PbSbAsO6 in P312, (11-20) surface, 7.8 Å film
functional: PBE
electron affinity: 4.7 eV

t-Te, (10-11) surface plane, 9.5 Å thick
functional: PBEsol
distance between the film's outermost nuclei: 6.112 Å

Bi2AlGa in P3m1, No. 156, at a (0001) biaxial strain of +2%
functional: RPBE
density of states within about 0.4 eV of the Fermi level: 0.074 states/eV per atom

SnPtS2Se2 in Pm, neutral Pt-on-S antisite (next to 1 Pt and 2 Sn), 24-atom cell
functional: rev-vdW-DF2
remark: doubtful: the cell, or its vacuum, may be too small for this result
theoretical widest gap near the Fermi level: 0.631 eV
theoretical gap between filled and empty levels: 0.631 eV

Sn4S5TeSe2 in Cm, No. 8
functional: PBE
bulk modulus: 34 GPa

α-MoSi2 in I4/mmm, (001) surface, 7.8 Å film
functional: PBE
remark: doubtful: it includes the strain energy of another functional's geometry
surface energy: 2.3 J/m2

W2MoReS8, neutral antisite S on the W sublattice (S_W) in a sheet, supercell size: 36 atoms
functional: r2SCAN+SOC
density of states within about 0.4 eV of the Fermi level: 0.134 states/eV per atom

AlTa6SiC4 in P-6m2, No. 187, neutral vacancy on the Ta sublattice (V_Ta) (site 3 of 3), supercell size: 48 atoms
functional: r2SCAN+rVV10
density of states within about 0.4 eV of the Fermi level: 0.297 states/eV per atom

TiZrO4 in C2/m, No. 12, (100) surface plane, 5.1 Å thick
functional: PBEsol
surface energy: 1.2 J/m2

YCl in R-3m, sheet, 2 layers
functional: LDA
work function: 5.0 eV

FeCo in Imma, No. 74, (001) surface plane, 4.0 Å thick
functional: r2SCAN
density of states within about 0.2 eV of the Fermi level: 0.673 states/eV per atom
spin polarisation near the Fermi level: -55.14 %
largest spin moment on one atom: 2.996 μB

rhombohedral CsGeBr3 in R3m, No. 160, Sb dopant on a Ge site (Sb_Ge), substitution level 1/7
functional: r2SCAN
theoretical widest gap near the Fermi level: 0.413 eV
theoretical gap between filled and empty levels: 0.000 eV

Sn2Pb2RbCsO7 in P3, No. 143
functional: PBE
electron effective mass: 0.88 m_e

GeSb2Te4 in R3m, No. 160
functional: LDA
volume: 30 Å³/atom

WHfO4 in Cmmm, No. 65
functional: RPBE
volume: 12 Å³/atom

Zn2SO in Cm, No. 8, (010) surface plane, 5.2 Å thick
functional: PBEsol
ionization potential: 6.2 eV

Ti2N in I41/amd, (001) surface, 10.9 Å film
functional: LDA
mean distance to the nearest neighbour: 2.021 Å
distance between the film's outermost nuclei: 8.919 Å
shortest distance between two atoms: 1.986 Å

C54 TiSi2 in Fddd, (010) surface, 10.2 Å film
functional: PBEsol
surface energy: 2.2 J/m2

PtRu in P-6m2, No. 187, (11-20) surface plane, 9.6 Å thick
functional: vdW-DF-cx
density of states within about 0.2 eV of the Fermi level: 1.554 states/eV per atom

MoSeTe in R3m, No. 160, freestanding sheet, 3-layer-thick film
functional: r2SCAN
remark: doubtful
electron affinity: 3.4 eV

TiHf2CN2 in P-3m1, No. 164
functional: PBEsol
density of states within about 0.2 eV of the Fermi level: 0.343 states/eV per atom

ZrHf3N4 in P4/mmm, No. 123, neutral antisite Zr on the Hf sublattice (Zr_Hf) (site 2 of 2), pure-element reservoirs, 32-atom supercell
functional: AM05
remark: doubtful: it includes the strain energy of another functional's geometry
formation energy: -0.1 eV

NbTaAl2O8 in Cm, No. 8
functional: PBEsol
theoretical band gap: 3.6 eV

InPdLi2 in F-43m, No. 216, (110) surface plane, 8.9 Å thick
functional: PW91
work function: 4.0 eV